Calculated properties

compound	system	method	remark	result
reaction Ru(chd)(CO)3* → Ru(cyclo[CH2CHCHCHCHCH])(CO)3* + H* on Al-terminated RuAl(100) precovered with 22.3 Ru per nm²	1.61 nm² cell, chd: 1,3-cyclohexadiene	harmonic transition-state theory on optB88-vdW//rev-vdW-DF2	the same calculation in rev-vdW-DF2 missed its lab check on clean surfaces' barriers; the program warned about an electronic state; the layer rearranges into a higher form than its reference, and a lower one may exist; the search may have missed a lower arrangement of the layer; may be too fast, as any rise to the separated fragments isn't counted; further bonds break past the saddle	log10 of the reaction probability per collision from the gas (300 °C) 0.0
protonolysis reaction Al(CH3)2Cl(g) + CH3CH2OH(g) → Al(CH3CH2O)(CH3)2(g) + HCl(g)	-	collision-limit rate theory on ωB97M-V//ωB97X-D3(BJ)	this method missed its lab check on rates; no saddle was found, and the real rate may be far lower	log10 of an upper bound on the rate constant in cm³ molecule⁻¹ s⁻¹ (100 °C, high-pressure limit) -14.2; log10 of an upper bound on the rate constant in cm³ molecule⁻¹ s⁻¹ (200 °C, high-pressure limit) -13.4; log10 of an upper bound on the rate constant in cm³ molecule⁻¹ s⁻¹ (300 °C, high-pressure limit) -12.8; log10 of an upper bound on the rate constant in cm³ molecule⁻¹ s⁻¹ (400 °C, high-pressure limit) -12.5